{"formula": "a-HfO2 slab with 6.7 surface OH per nm²", "case": "reaction O-H* + Zr(NMe2)4 → O-Zr(NMe2)3* + HNMe2 (Zr(NMe2)4 = tetrakis(dimethylamido)zirconium), 1.19 nm² cell, gas at 10 Pa", "xc": "transition-state theory on optB88-vdW//r2SCAN+rVV10", "remark": "r2SCAN+rVV10 missed its lab check on sticking probabilities; an upper limit; no saddle was found; one patch of a glass that a learned potential made; with estimated vibrations", "log10 of the reaction probability per collision (250 °C)": 0.0}
{"formula": "gas-phase reaction Hf(NMe2)3(O2CH) → HfH(NMe2)3 + CO2", "xc": "transition-state theory on PBE0-D3(BJ)", "remark": "not checked against measurements", "log10 of the high-pressure rate constant in s⁻¹ (200 °C)": -6.4, "log10 of the high-pressure rate constant in s⁻¹ (300 °C)": -3.0, "log10 of the high-pressure rate constant in s⁻¹ (400 °C)": -0.5}
{"formula": "a-InGaZnO4 cooled at a rate of 270 × 10¹² K/s", "case": "O atom (bonded to 3 In and 1 Ga; to 2 In and 1 Ga without the defect; 2.76 Å from the defect) at an O vacancy holding two H (charge 0; as two H on metals; the missing O was bonded to 2 In, 1 Ga and 1 Zn; nearest metals Ga at 1.8 Å, In at 2.2 Å, In at 2.3 Å, Zn at 2.3 Å and In at 3.6 Å)", "xc": "r²SCAN", "remark": "not checked against measurements; a learned potential made the glass; with the core hole its sign may differ", "initial-state O 1s binding-energy shift (relative to its element's mean in the defect-free film) [eV]": -0.38, "initial-state O 1s binding-energy shift (relative to the same atom without the defect) [eV]": -0.07}
{"formula": "HfO2 with the monoclinic P21/c structure and 12.5% cationic substitution by Ce", "case": "clamped to the polar phase's (001) plane at 0% biaxial strain, in its own lowest orientation, one quasi-random Hf28Ce4O64 cell", "xc": "GGA-PBEsol", "remark": "not checked against measurements", "theoretical band gap (counting any defect levels) [eV]": 2.2}
{"formula": "P-3m1 Pt2Al3(01-12) with one adsorbed H atom per cell", "case": "151 Å² surface cell", "xc": "r2SCAN + Boltzmann transport", "remark": "this method missed its lab check on pure metals", "diffuseness 1 - p of electron scattering (share of drift momentum lost, 0 if specular)": 0.567, "added resistivity times thickness per surface of a thick film (averaged over current directions) [μΩ cm nm]": 16.38, "added resistivity times thickness per surface of a thick film (current along [2-1-10]) [μΩ cm nm]": 4.74, "added resistivity times thickness per surface of a thick film (current along [01-1-1]) [μΩ cm nm]": 28.19, "diffuse-scattering cross-section per defect [Å²]": 7.4, "rise in resistivity times thickness over the clean surface's, scaled to one defect per nm² [μΩ cm nm]": 2.13}
{"formula": "cluster of 5 gold atoms on the ruthenium (0001) surface with a quarter monolayer of oxygen ordered (2×2) in hcp hollow sites", "case": "lowest form found, unreacted with the surface", "xc": "RPBE", "remark": "the same calculation in r2SCAN+rVV10 missed its lab check; a larger cell may hold a lower, longer shape", "binding energy per atom against isolated adatoms (positive if bound) [eV]": 0.06, "energy to detach one atom as an isolated adatom [eV]": -0.05, "energy per atom relative to the bulk metal [eV]": 0.26, "binding energy per atom against free atoms (positive if bound) [eV]": 2.20, "energy to split into adsorbed clusters of 3 and 2 atoms [eV]": 0.12}
{"formula": "surface dissociation step SiH2Cl2* + * → SiH2Cl* + Cl* on Co/Si-terminated CoSi(100)", "xc": "harmonic transition-state theory on RPBE//rev-vdW-DF2", "remark": "it probably has a faster way to split", "log10 of the forward rate constant in s⁻¹ (200 °C)": 9.0, "log10 of the forward rate constant in s⁻¹ (300 °C)": 9.7, "log10 of the forward rate constant in s⁻¹ (400 °C)": 10.2, "log10 of the backward rate constant in s⁻¹ (300 °C, per site at unit coverages)": 9.2, "log10 of the reaction probability per collision from the gas (300 °C)": -1.3}
{"formula": "amorphous Al2O3 with 7.2 OH per nm²", "case": "CF3COOH adsorbed, 1.11 nm² cell", "xc": "r2SCAN+rVV10", "remark": "one patch of a glass that a learned potential made; the slab has a lower form", "shortest distance from the molecule's H to the surface's O [Å]": 1.30, "shortest distance from the molecule's O to the surface's H [Å]": 1.70, "elongation of the molecule's most stretched O-H bond on adsorption [%]": 16, "net Bader charge of the adsorbed molecule [e]": -0.10}
{"formula": "aqueous reaction of the H2PO4⁻ anion with Zn(OH)(H2O)2-OZn(OH)(H2O)2 (a model cluster for oxides of In, Ga, Zn or Sn, including IGZO and ITO) that breaks the Zn-O bond", "case": "3 further explicit waters, etchant at 1 mol/L, a path on which the metal first binds the new group", "xc": "LC-ωPBE-D3(BJ)/SMD//B3LYP-D4", "remark": "this method missed its lab check; includes the metal's uptake of water; the metal may hold too few waters; forms with a further bridge, which can be much lower, were left out", "Gibbs energy of the reactant complex relative to the separated reactants (25 °C) [kJ/mol]": -29.0, "Gibbs energy of the first transition state relative to the separated reactants (Zn-O forms, 25 °C) [kJ/mol]": -14.9, "Gibbs energy of the first intermediate relative to the separated reactants (with the bond whole and a new group other than water on the metal, 25 °C) [kJ/mol]": -40.7, "Gibbs energy of the second intermediate relative to the separated reactants (with the bond whole and a new group other than water on the metal, 25 °C) [kJ/mol]": -38.0, "Gibbs energy of the third transition state relative to the separated reactants (Zn-O breaks, 25 °C) [kJ/mol]": -14.7, "Gibbs energy of the product complex relative to the separated reactants (25 °C) [kJ/mol]": -35.9}
{"formula": "Al atom inserted into amorphous La2Si2O7", "case": "charge +3, mean over cells", "xc": "r2SCAN+rVV10 on r2SCAN geometries", "remark": "not checked against measurements; a learned potential made the glass; a lower path may be missing", "barrier to migrate 10 Å from its lowest site [eV]": 3.54}
{"formula": "low quartz (SiO2)", "case": "Si-site Be (Be_{Si}), net spin 1 μB at charge -1 and 0 μB at charge -2", "xc": "HISS", "remark": "the carrier changes its orbital on the way; from an extrapolated curve; such barriers missed their lab check, and real ones can be far lower", "classical capture barrier from the configuration-coordinate curves (hole capture at charge -2) [eV]": 0.99}
{"formula": "ZnO", "case": "H–N defect pair (H_{i}–N_{O}), charge 0, Cs symmetry, local vibrational mode: the 2nd highest of 3, a bend or wag of H across its bond to N", "xc": "r²SCAN", "share of the mode's kinetic energy (on the defect's H)": 0.92, "share of the mode's kinetic energy (on the defect's N)": 0.03, "share of the mode's kinetic energy (on a Zn 2.03 Å from the defect's N)": 0.02, "angle of the motion from the c axis (for the defect's H) [degrees]": 84}
{"formula": "amorphous gallium zinc oxide with an atomic Ga:Zn ratio of 5:1", "case": "O atom (neighbours Ga at 1.85 Å (which has 3 O), Ga at 1.91 Å (5 O), Zn at 1.95 Å (4 O); 2.86 Å from the defect) at an O vacancy (charge +1; the missing O was bonded to 3 Ga; nearest metals Ga at 1.7 Å, Ga at 1.8 Å, Ga at 2.3 Å, Ga at 3.4 Å and Ga at 3.4 Å)", "xc": "LAK on r2SCAN geometries", "remark": "not checked against measurements; a learned potential made the glass; this form is never the stable one in HSE06", "isotropic ¹⁷O hyperfine coupling [MHz]": -61.9, "principal ¹⁷O hyperfine value (smallest in size) [MHz]": -48.3, "principal ¹⁷O hyperfine value (middle in size) [MHz]": -48.6, "principal ¹⁷O hyperfine value (largest in size) [MHz]": -88.9}
{"formula": "a free-standing (001) film of 6 cation layers cut from polar orthorhombic (Pca21) HfO2", "case": "polar axis c, 1×2 cell, with 2 × (OH⁻ added on the positive face and H⁺ added on the negative face), doped with 1 Si for Hf per 52 Å² cell, dopants in the outermost cation layer at the polarization's negative face", "xc": "PBEsol on r2SCAN+rVV10 geometries", "remark": "the same calculation in r2SCAN+rVV10 missed its lab check; includes a lasting rearrangement of the host", "segregation energy from the film's middle (negative if favorable) [eV per Si]": -2.129}
{"formula": "gas-phase abstraction Cu(iPr-amd) + H → Cu(CH3CH(CH3)NC(CH2)NCH(CH3)CH3) + H2", "case": "iPr-amd: N,N'-diisopropylacetamidinate", "xc": "transition-state theory with Eckart tunneling on r2SCAN-D4//ωB97X-D3(BJ)", "remark": "not checked against measurements", "log10 of the rate constant in cm³ molecule⁻¹ s⁻¹ (100 °C, high-pressure limit)": -11.2, "log10 of the rate constant in cm³ molecule⁻¹ s⁻¹ (200 °C, high-pressure limit)": -11.2, "log10 of the rate constant in cm³ molecule⁻¹ s⁻¹ (300 °C, high-pressure limit)": -11.1, "log10 of the rate constant in cm³ molecule⁻¹ s⁻¹ (400 °C, high-pressure limit)": -11.0}
{"formula": "amorphous In-Ga-Zn oxide (In:Ga:Zn = 1:3:6)", "case": "O atom (bonded to 1 In and 2 Ga; 3.48 Å from the defect) at an O vacancy (charge 0; the missing O was bonded to 2 In, 1 Ga and 1 Zn; nearest metals Zn at 1.8 Å, In at 1.8 Å, Ga at 2.3 Å, In at 2.6 Å and Zn at 3.3 Å)", "xc": "LAK on r2SCAN geometries", "remark": "such values missed their lab check; a learned potential made the glass; it may ionize in a larger cell", "quadrupole coupling C_Q of ¹⁷O [MHz]": 4.05}
{"formula": "Zr3Al", "sg": "Pm-3m", "case": "substitutional Al on the Zr sublattice paired with a single Zr vacancy", "xc": "RPBE", "remark": "the same calculation in r2SCAN missed its lab check on diffusion in compounds", "effective formation energy (stoichiometric crystal at 300 °C) [eV]": 2.64}
{"formula": "InP", "case": "In-site Sr (Sr_{In})", "xc": "HSE", "distance from the Sr atom to its nearest neighbour, P (charge +1) [Å]": 2.88, "displacement of the Sr atom from the lattice site (charge +1) [Å]": 1.04, "distance from the Sr atom to its nearest neighbour, P (charge 0) [Å]": 2.79, "displacement of the Sr atom from the lattice site (charge 0) [Å]": 0.79, "distance from the Sr atom to its nearest neighbour, P (charge -1) [Å]": 2.77, "displacement of the Sr atom from the lattice site (charge -1) [Å]": 0.17}
{"formula": "a free-standing (112) film of 8 cation layers cut from tetragonal (P42/nmc) Hf0.5Zr0.5O2", "case": "indexed on a 3.6 × 3.6 × 5.2 Å cell, Hf and Zr in alternate planes, with 2 H2O taken up on each face per 37 Å² cell", "xc": "LDA on r2SCAN+rVV10 geometries", "remark": "the same calculation in r2SCAN+rVV10 missed its lab check; it may have no barrier to the lower form; only metastable", "surface energy (mean of both faces, relative to the crystal and free H2O at 0 K) [J/m²]": 0.1}
{"formula": "bare Co(0001)", "case": "ordered monolayer of the amine C4H11N (R-NH2 → RNH2*, R = butyl), 5.44 molecules per nm², 2 per cell", "xc": "optB88-vdW on rev-vdW-DF2 geometries", "remark": "not checked against measurements", "reaction energy per molecule (from the uncoated surface and the gas, negative if favourable) [eV]": -1.11}
{"formula": "gaseous OMCTS", "case": "name: octamethylcyclotetrasiloxane", "xc": "binary-encounter-Bethe (BEB) theory on Hartree-Fock orbitals with an ωB97M-V threshold", "remark": "not checked against measurements", "electron energy at the peak of the ionization cross section [eV]": 78}
{"formula": "amorphous multicomponent oxide with In, Ga and Zn cations in a mole ratio of 4:2:3", "case": "32 In atoms, defect-free, quenched sample 2", "xc": "r²SCAN", "remark": "such values missed their lab check, which had only other elements; a learned potential made the glass", "mean size of the quadrupole coupling C_Q of ¹¹⁵In (over all) [MHz]": 204, "mean size of the quadrupole coupling C_Q of ¹¹⁵In (over the 14 bonded to 5 O) [MHz]": 203, "mean size of the quadrupole coupling C_Q of ¹¹⁵In (over the 16 bonded to 6 O) [MHz]": 193}
{"formula": "wurtzite-structure AlN containing 12.5 at.% beryllium and 12.5 at.% zirconium relative to total cations", "case": "stress-free, one quasi-random Al36Be6Zr6N48 cell", "xc": "r2SCAN+rVV10", "density [g/cm³]": 3.654, "effective polar phonon frequency (perpendicular to c) [cm-1]": 602, "effective polar phonon frequency (along c) [cm-1]": 375}
{"formula": "surface reaction cyclo[CCH(O)CHCHCHCH](a) → CHCHCHCHCCHO(a) on the Ir(211) facet", "xc": "harmonic transition-state theory on r2SCAN+rVV10//rev-vdW-DF2", "remark": "the same calculation in rev-vdW-DF2 missed its lab check on barriers", "log10 of the forward rate constant in s⁻¹ (200 °C)": 6.9, "log10 of the forward rate constant in s⁻¹ (300 °C)": 8.2, "log10 of the forward rate constant in s⁻¹ (400 °C)": 9.1, "log10 of the backward rate constant in s⁻¹ (300 °C)": -1.7}